PBE gives HfWCAl [R3m] a theoretical electronic band gap of 0.00 eV.
PBE gives V2TaTiC4 [P2/c] a V/N of 9.9 Å³ per atom.
r²SCAN+rVV10 predicts that Ti2TaNbRu4 [P4/mmm] (+2% uniaxial strain along [110]) (remark: doubtful) has an average DOS within approximately ±0.2 eV of the Fermi level of 0.771 states/eV per atom.
WC predicts that Zr2AsO [R-3m] (at 7.5 GPa) has an average DOS within approximately ±0.2 eV of the Fermi level of 0.531 states/eV per atom and an average electron speed at the Fermi level of 4.640 10⁵ m/s.
HSE06@PBE gives Mg5ZnSe6 [C2/m] a theoretical min. direct gap of 2.210 eV.
PBE gives SrPbCrNbO6 [F-43m] a maximum local spin moment of 2.658 Bohr magnetons.
PBE predicts that IrCuAl2 [Cmme] has an average DOS within approximately ±0.2 eV of the Fermi level of 0.080 states/eV per atom.
PBE gives CoAl (cobalt aluminide) [C2/m] (+2% biaxial strain in the (010) plane, other dimensions held) an average DOS within approximately ±0.2 eV of the Fermi level of 0.713 states/eV per atom, an electron spin polarization in an energy window around E_F of -30.69 %, a maximum local spin moment of 0.611 Bohr magnetons, a strain energy E_s of 10.43 meV/atom and an average in-plane stress (tensile positive) of 6.740 GPa.
PBE+rVV10L gives Cd2WGeO6 [R3] (remark: doubtful) a conduction-band effective mass of 0.91 m0.
optB86b-vdW gives Pd (palladium) an average DOS within approximately ±0.2 eV of the Fermi level of 2.164 states/eV per atom, an average electron speed at the Fermi level of 2.841 10⁵ m/s, a Voigt–Reuss–Hill shear modulus of 46.53 GPa, a VRH Young's modulus of 129.0 GPa, a C11 of 221.0 GPa and a C12 of 171.5 GPa. In the lab, it shows a shear modulus of 46.1 GPa (fcc), a Young's modulus of 112 GPa (fcc, 298 K), a C11 of 226 GPa (fcc, single crystal, 298 K) and a C12 of 176 GPa (cubic, single crystal, 298 K, adiabatic).
mBJ predicts that In2AlN3 [C2/m] has a theoretical min. direct gap of 2.354 eV.
PET-OMat-S (machine-learned potential) gives CoCuSn2 [P-3m1] (-1.6% biaxial strain in the (11-20) plane) a V/N of 17.8 Å³ per atom.